DFT results

| formula | symmetry | case | method | remark | result |
|---|---|---|---|---|---|
| trigonal ZrSn2S3Se3 | P3m1 | (0001) in-plane biaxial strain of -0.5% | rVV10 | - | lowest optical phonon at the zone centre (negative if imaginary) 19.92 cm⁻¹ |
| rhombohedral Al5As4Sb | R3m | - | evGW0@PBEsol | - | calculated band gap 1.31 eV |
| rhombohedral FrRb2Ag3Sb2 | R-3m | - | PET-MAD-S 1.6 (machine-learned potential) | - | lowest optical phonon at the zone centre (negative if imaginary) 31.76 cm⁻¹ |
| Ga4AlBN6 | R3 | at 8 GPa | mBEEF | doubtful: the pseudopotential, basis or grid may have caused an error | calculated smallest direct gap 3.382 eV |